DFT results

Formula; Space group; Case; Method; Remark; Result
L10 MnGa (110); P4/mmm; -; r2SCAN meta-GGA; -; workfunction 4.44 eV
rhombohedral Mg3PN; R-3c; -; r2SCAN meta-GGA; -; ΔH_f -0.89 eV per atom
orthorhombic Tl3In2O5(OH)5; Pmn2_1; -; r2SCAN+rVV10; -; calculated energy gap 1.00 eV
monoclinic CaCuSnS2; Pm; spin-paired calculation; r2SCAN meta-GGA; -; calculated energy gap 0.00 eV
Y9C; P63/mmc; -; r2SCAN meta-GGA; the magnetic order is undecided; "maximum local moment m_max 0.39 μ_B; saturation magnetization 0.00 T; abs(P(E_F)) 0.00 %; ferromagnetic stabilization energy relative to the lowest competing magnetic order -3 meV per magnetic atom"
CuCoF3; P21/m; -; r2SCAN+U; -; ΔH_f -1.86 eV per atom
tetragonal RbLiMnTe2; I-4m2; -; r2SCAN+rVV10; -; volume 30.1 Å3/atom
Hf5TiC5; C2/m; -; r2SCAN meta-GGA; -; bulk modulus K 217 GPa